* MnCo3(100) slab (#139), 3.5 Å film: GGA-PBEsol work function 4.37 eV
* ordered Ta1.5Nb0.5Mo (#123): r²SCAN lattice constant a 3.229 Å, lattice constant c 9.840 Å, density 13.39 g/cm³, mean distance to the nearest neighbour 2.787 Å, shortest distance between two atoms 2.762 Å
* Zr2TiMoC4 (#2), substitutional Ge on the C site (next to 2 Mo, 1 Ti and 3 Zr), 1 in 16: r²SCAN lattice constant a 3.265 Å, lattice constant b 5.598 Å, lattice constant c 5.584 Å, mean distance from the doped site to its 6 nearest neighbours 2.522 Å, change in volume per atom 4.071 %
* Pd8Zn2P (P4/mmm), Al substituting for Zn, 1 in 8: r²SCAN density of states within about 0.4 eV of the Fermi level 0.607 states/eV per atom
* ordered AlP0.5As0.5(100) slab (#29), 3.4 Å film: SCAN calculated smallest direct gap 2.459 eV
* La2MnNiO6(010) slab (#14), 8.1 Å film: GGA-PBEsol surface energy 1.32 J/m2
* NiAuIn2 (P-3m1), (10-10) surface, 14.4 Å film: BEEF-vdW (remark: doubtful: it includes the strain energy of another functional's geometry) surface energy 0.72 J/m2
* SrLaIr (#156): GAM density of states within about 0.4 eV of the Fermi level 0.580 states/eV per atom
* scheelite-type HfGeO4: DSH calculated widest gap near the Fermi level 7.560 eV, calculated gap between filled and empty levels 7.560 eV
* MgV4AlC2 (#187), substitutional Pb on the Al site, 1 in 4: r²SCAN lattice constant a 2.949 Å, lattice constant c 13.58 Å, mean distance from the doped site to its 12 nearest neighbours 2.878 Å, change in volume per atom 2.302 %
* CaYCuTe3 (#63), substitutional Ba on the Y site, 1 in 6: mBEEF calculated widest gap near the Fermi level 1.035 eV, calculated gap between filled and empty levels 0.000 eV
* LaYLu2O6 (#31): OFR2 (remark: doubtful: it includes the strain energy of another functional's geometry) energy of formation -3.62 eV/atom